First-principles data

| compound | symmetry | theory | result |
|---|---|---|---|
| V11SiO24 | P-1 | r2SCAN+U | mass per unit volume 4.64 g/cm^3; ΔE vs. competing phases 26 meV/atom |
| Nb4Pb3Te | P4/nmm, #129 | r2SCAN+rVV10 | mass per unit volume 9.67 g/cm^3; ΔE vs. competing phases 30 meV/atom; cohesive energy (E_coh) 4.94 eV/atom; DOS(E_F) 0.72 per eV per atom |
| MgPdO3 | R3c, #161 | r2SCAN+rVV10 | mass per unit volume 5.79 g/cm^3; ΔE vs. competing phases 24 meV/atom; cohesive energy (E_coh) 4.49 eV/atom |
| Ti2V3C5 | R-3m | r2SCAN | mass per unit volume 5.47 g/cm^3; ΔE vs. competing phases 44 meV/atom; cohesive energy (E_coh) 6.86 eV/atom; DOS(E_F) 0.42 per eV per atom |
| BiMnGaO5 | Pbam, #55 | r2SCAN+U | mass per unit volume 7.44 g/cm^3; ΔE vs. competing phases 74 meV/atom |
| NbGeAs3 | R3m | HSE06 | mass per unit volume 5.87 g/cm^3; ΔE vs. competing phases 254 meV/atom |
| KYMg2Se4 | P-3m1 | r2SCAN | mass per unit volume 3.68 g/cm^3; ΔE vs. competing phases 34 meV/atom; cohesive energy (E_coh) 4.05 eV/atom |
| HfIrSn | F-43m, #216 | r2SCAN | mass per unit volume 12.81 g/cm^3; cohesive energy (E_coh) 6.38 eV/atom; DOS(E_F) 1.176 per eV per atom |
| Zr2VCo2 | Immm, #71 | revTPSS | mass per unit volume 7.52 g/cm^3; DOS(E_F) 0.90 per eV per atom |
| CdZnSi2As4 | I-42m | r2SCAN | mass per unit volume 4.88 g/cm^3; ΔE vs. competing phases 79 meV/atom; cohesive energy (E_coh) 3.07 eV/atom |
| MgAlSbTe | Pmn21 | r2SCAN+rVV10 | mass per unit volume 4.00 g/cm^3; cohesive energy (E_coh) 3.32 eV/atom |
| orthorhombic Bi2SiO5 | Cmc21, #36 | r2SCAN | mass per unit volume 7.82 g/cm^3; ΔE vs. competing phases 11 meV/atom; cohesive energy (E_coh) 4.91 eV/atom |